Computed values

compound & theory & result \\
\hline
MgSeTe (25% Te)/zinc telluride heterojunction, coherently strained to (001)-oriented ZnTe & HSE06+SOC & conduction band lineup (ZnTe measured from MgSe$_{0.75}$Te$_{0.25}$) 0.256 eV; valence band lineup (MgSe$_{0.75}$Te$_{0.25}$ measured from ZnTe) -1.195 eV; calculated E$_{g}$(MgSe$_{0.75}$Te$_{0.25}$) 2.929 eV; calculated E$_{g}$(ZnTe) 1.989 eV \\
aluminum arsenide/GaAsP (31.25% P) heterojunction, coherently strained to (001)-oriented GaAs$_{0.6875}$P$_{0.3125}$ & HSE06+SOC & conduction band lineup (GaAs$_{0.6875}$P$_{0.3125}$ measured from AlAs) 0.263 eV; valence band lineup (AlAs measured from GaAs$_{0.6875}$P$_{0.3125}$) -0.415 eV; calculated E$_{g}$(AlAs) 1.867 eV; calculated E$_{g}$(GaAs$_{0.6875}$P$_{0.3125}$) 1.716 eV \\